DFT results

InGa5Sb6 (space group R3, rhombohedral), Sb_i^{0} defect, relative to the pure elements, supercell of 24 atoms
functional: HSE06
remark: doubtful: it includes the strain energy of another functional's geometry
defect formation energy: 3.41 eV

Sc3HfCo4 (space group Pmmm, orthorhombic), Sc_Hf^{0} defect, relative to the pure elements, supercell of 32 atoms
functional: PBEsol
defect formation energy: 0.16 eV

SrMg5Bi4 (space group P-3m1, trigonal), V_Bi^{0} defect (4-fold site), relative to the pure elements, supercell of 40 atoms
functional: r2SCAN
defect formation energy: 3.17 eV

Ca2Al2Se5 (space group P-3m1, trigonal), V_Se^{0} defect (6-fold site), relative to the pure elements, supercell of 36 atoms
functional: MACE-MPA-0+D3(BJ) (machine-learned potential)
defect formation energy: 3.60 eV

La3Rh7Au2 (space group C2/m), neutral Rh vacancy (7-fold site), 36-atom cell, from the pure elements
functional: r2SCAN+D3(BJ)
defect formation energy: 1.51 eV

In6GaAlN8 (space group Cm, monoclinic), V_In^{0} defect (site 6 of 6), relative to the pure elements, supercell of 32 atoms
functional: PBEsol
defect formation energy: 6.44 eV

Hf2GaN (space group P6_3/mmc, hexagonal), V_Hf^{0} defect, relative to the pure elements, supercell of 32 atoms
functional: PBEsol
defect formation energy: 3.13 eV

TaV2W3 (space group P4/mmm, tetragonal), v_V^{0} defect, relative to the pure elements, supercell of 24 atoms
functional: HSE06
remark: doubtful: it includes the strain energy of another functional's geometry
defect formation energy: 4.54 eV

ZrCuSn (space group P31m, trigonal), Sn_Zr^{0} defect, relative to the pure elements, supercell of 27 atoms
functional: r2SCAN
defect formation energy: 2.01 eV

Zr2Co2Al (space group P4/mbm, tetragonal), Al_Zr^{0} defect, relative to the pure elements, supercell of 30 atoms
functional: PBEsol
defect formation energy: 0.73 eV

NbRu2Cu (space group P4/mmm, tetragonal), V_Ru^{0} defect, relative to the pure elements, supercell of 32 atoms
functional: AM05
remark: doubtful: it includes the strain energy of another functional's geometry
defect formation energy: 1.63 eV

AgSe2O5 (space group P-1, triclinic), V_O^{0} defect (site 5 of 5), relative to the pure elements, supercell of 32 atoms
functional: TM
remark: doubtful: it includes the strain energy of another functional's geometry
defect formation energy: 1.61 eV